Calculated properties

Hg2ZnS2Se in Cm
functional: LDA
mean distance from the Hg site to its 4 nearest neighbours: 2.560 Å

PbHg<sub>3</sub>Se<sub>2</sub>Te<sub>2</sub> in Pm, no. 6
functional: PBE
mean distance from the Hg site to its 4 nearest neighbours: 2.819 Å